DFT results

| Compound | Space group | System | Functional | Result |
|---|---|---|---|---|
| ScAgTe2O8 | Cmmm | (010) surface, 10.7 Å film | DFT-PBEsol | calculated band gap 0.00 eV |
| palmierite-type K2Mo2O8Pb | - | - | DFT-PBEsol | atomic volume 16.5 Å3/atom |